Calculated properties

compound & symmetry & theory & remark & result \\
\hline
Ge₂TeSe & R3m, #160 & PBEsol & - & frequency of the lowest Γ-point optical mode (negative values denote imaginary frequencies) 52.04 1/cm \\
TiNiGe2 & Pmn21 & PET-OMat-S (machine-learned potential) & - & frequency of the lowest Γ-point optical mode (negative values denote imaginary frequencies) 62.98 1/cm \\
MgZnCl₄ & C2/m, #12 & PBE+D3(BJ) & - & frequency of the lowest Γ-point optical mode (negative values denote imaginary frequencies) 93.51 1/cm; ε∞ (isotropic average) 3.198 \\
ZrSnS₄ & P2/m, #10 & PET-OMat-S+D3(BJ) (machine-learned potential) & - & frequency of the lowest Γ-point optical mode (negative values denote imaginary frequencies) 50.24 1/cm \\
Li₂GeWO₆ & R3̄, #148 & PBE & - & frequency of the lowest Γ-point optical mode (negative values denote imaginary frequencies) -66.31 1/cm; ε∞ (isotropic average) 5.373; directionally averaged long-wavelength refractive index 2.318; optical birefringence (extraordinary minus ordinary) 0.105 \\
Fe3Co2Ni & Cmmm & MEAM (force field) & doubtful: it relaxed to a cell whose proportions differ from the given one's by over 8% & frequency of the lowest Γ-point optical mode (negative values denote imaginary frequencies) 61.13 1/cm \\
InGaSb₂ & Cm, #8 & PBE & - & frequency of the lowest Γ-point optical mode (negative values denote imaginary frequencies) 39.01 1/cm \\
TiNbCu2 & P2/m & SevenNet-l3i5 (machine-learned potential) & - & frequency of the lowest Γ-point optical mode (negative values denote imaginary frequencies) 53.69 1/cm \\
GaAlS3 & C2/m & PET-OMAD-S (machine-learned potential) & - & frequency of the lowest Γ-point optical mode (negative values denote imaginary frequencies) -48.93 1/cm \\
WMoGe₂Si₂ & Cmmm, #65 & PBE & - & frequency of the lowest Γ-point optical mode (negative values denote imaginary frequencies) 153.9 1/cm \\
In₂SeS & R3m, #160 & PET-MAD-S 1.6+D3(BJ) (machine-learned potential) & - & frequency of the lowest Γ-point optical mode (negative values denote imaginary frequencies) 39.41 1/cm \\
Bi2Sb4Te9 & C2/m & PET-OMAD-S+D3(BJ) (machine-learned potential) & - & frequency of the lowest Γ-point optical mode (negative values denote imaginary frequencies) 39.73 1/cm \\
HfWN₂O₂ & Pc, #7 & PET-OMat-S (machine-learned potential) & - & frequency of the lowest Γ-point optical mode (negative values denote imaginary frequencies) 114.4 1/cm \\
HfTa₂Mo₂C₅ & C2/m, #12 & PBE & - & frequency of the lowest Γ-point optical mode (negative values denote imaginary frequencies) 83.75 1/cm \\
FeCo₂Pt₃ & C2/m, #12 & PET-OMat-S (machine-learned potential) & - & frequency of the lowest Γ-point optical mode (negative values denote imaginary frequencies) 84.10 1/cm \\
ZrTi₄N₅ & I4/mmm, #139 & PET-MAD-S 1.6 (machine-learned potential) & - & frequency of the lowest Γ-point optical mode (negative values denote imaginary frequencies) 118.6 1/cm \\